Ba5V5O14 (P-3m1), Nb substituting for V (site 2 of 3), 1 in 5 by LDA → mean density of states in a window of roughly ±0.4 eV centred on E_F 0.439 states/eV per atom, electron spin polarization in an energy window around E_F 33.68 %, total magnetic moment per cell 4.607 μ_B, largest local magnetic moment (spin contribution) 1.490 μ_B
ordered W₃Se₀.₅S₁.₅ (Amm2) by OFR2 → mean density of states in a window of roughly ±0.4 eV centred on E_F 0.732 states/eV per atom
Y₃Sc₅N₈ (Cm), neutral vacancy on the Sc sublattice (VSc) (site 1 of 5), cell size N_atoms = 32 by PBEsol → mean density of states in a window of roughly ±0.4 eV centred on E_F 0.385 states/eV per atom
PtPd₆Ag (P4/mmm), neutral vacancy on the Pd sublattice (VPd) (next to 2 Ag, 8 Pd and 2 Pt), cell size N_atoms = 32 by r2SCAN+SOC → mean density of states in a window of roughly ±0.4 eV centred on E_F 1.357 states/eV per atom
V₄W₃Mn (P4/mmm), neutral vanadium-on-Mn antisite defect, cell size N_atoms = 32 by HSE06 → mean density of states in a window of roughly ±0.4 eV centred on E_F 0.628 states/eV per atom
MoPt₅ (P6̄2m), neutral vacancy on the Pt sublattice (VPt) (next to 2 Mo and 10 Pt), cell size N_atoms = 36 by MGGAC → mean density of states in a window of roughly ±0.4 eV centred on E_F 0.915 states/eV per atom
Ca3AlO (Pm-3m), Na substituting for Ca, 1 in 24 by PBEsol → mean density of states in a window of roughly ±0.4 eV centred on E_F 0.565 states/eV per atom
Pt₂PdF₉ (P321), neutral Pt self-interstitial (Ptᵢ), cell size N_atoms = 36 by HSE06 (remark: doubtful: the run may have ended in a false, metastable or unconverged electronic or spin state) → mean density of states in a window of roughly ±0.4 eV centred on E_F 0.126 states/eV per atom
Ta₂Mn₃Ge (R3̄m) by PBEsol → mean density of states in a window of roughly ±0.4 eV centred on E_F 0.954 states/eV per atom, electron spin polarization in an energy window around E_F 45.99 %, largest local magnetic moment (spin contribution) 1.118 μ_B
ThSi2-type YSi2 (I41/amd) by r2SCAN+SOC → mean density of states in a window of roughly ±0.4 eV centred on E_F 0.424 states/eV per atom
Ca4FeMnNiC5 (Cm) by HSE06 → mean density of states in a window of roughly ±0.4 eV centred on E_F 0.228 states/eV per atom, electron spin polarization in an energy window around E_F -52.22 %, largest local magnetic moment (spin contribution) 3.484 μ_B
La₂Ir₃CuP₄ (P4̄m2) by r2SCAN → mean density of states in a window of roughly ±0.4 eV centred on E_F 0.412 states/eV per atom